Calculated properties

compound; space group; system; experiment; theory; remark; result
tetragonal Sc2Y; I4/mmm, #139; -; -; r²SCAN; -; "(ρλ)_ab 9.897 10⁻¹⁶ Ω m²; product of resistivity and electron mean free path along the c direction 14.71 10⁻¹⁶ Ω m²"
tetragonal VCo3Al2; P4/mmm, #123; -1.2% uniaxial deformation along [001]; -; PBEsol+SOC; -; magnetic moment per atom 0.35 μB/atom
Rb5BrI4; I4/mmm; -; -; GGA-PBEsol; -; volume 46.9 Å^3/atom
ZnTe; F-43m; +1.5% shear strain between [001] and [110]; unstrained ZnTe (sphalerite, F-43m): static permittivity 9.67; PBEsol+U; doubtful; total (electronic + ionic) dielectric constant 11.3
tetragonal CaTiGa; P4/nmm, #129; -; -; r²SCAN; -; "average DOS within approximately ±0.2 eV of the Fermi level 0.577 states/eV per atom; directionally averaged bare plasma frequency 2.580 eV; in-plane Drude plasma frequency 2.937 eV; unscreened plasma frequency along c 1.650 eV; orientation-averaged ρλ product 25.00 10⁻¹⁶ Ω m²; (ρλ)_ab 19.12 10⁻¹⁶ Ω m²"
cubic NbVMo2; Fm-3m, #225; -; -; PBEsol+DMFT; -; "largest persistent d-electron local moment in the paramagnet 0.113 μ_B; instantaneous d-shell moment (maximum over sites) 1.837 μ_B; effective mass enhancement 1.132"
trigonal TiMnTe4; P-3m1, #164; at p = 2 GPa; -; HISS; -; magnetic moment per atom 0.52 μB/atom
tetragonal HfSc3Ta4Ga4; I4mm, #107; -1.5% uniaxial deformation along [100]; -; GGA-PBEsol; without LO-TO splitting; highest Γ-point phonon frequency 250 cm-1
orthorhombic CaLaMg4; Immm, #71; -; -; r²SCAN; -; formation enthalpy -0.05 eV atom⁻¹
tetragonal CaAl2Te4; P4/nbm, #125; -0.5% isotropic strain within the (001) plane; -; ωB97X; -; theoretical bandgap 6.12 eV
cubic WAl3; Pm-3m, #221; -; -; r2SCAN+SOC; -; "average DOS within approximately ±0.2 eV of the Fermi level 0.741 states/eV per atom; mean carrier speed at the Fermi energy 3.845 10⁵ m/s"
tetragonal Sc2LaNi; P4mm, #99; -; -; vdW-DF-cx; -; formation enthalpy -0.09 eV atom⁻¹
tetragonal SrCuO2; -; -; -; MS-PBEl; -; "average DOS within approximately ±0.2 eV of the Fermi level 0.176 states/eV per atom; mean carrier speed at the Fermi energy 6.919 10⁵ m/s"
Ba2PbSnSe3S; Pm; on the lattice of Ba2CaSnSe3S; -; r²SCAN; without LO-TO splitting; highest Γ-point phonon frequency 200 cm-1
monoclinic Li2AlIrO4; P2/m, #10; -2% isotropic strain within the (100) plane; -; vdW-DF-cx; -; volume 8.8 Å^3/atom
orthorhombic Be5STe4; Imm2, #44; -; -; SCAN+rVV10; -; directional harmonic mean hole mass ⟨1/mh*⟩⁻¹ 0.342 m_e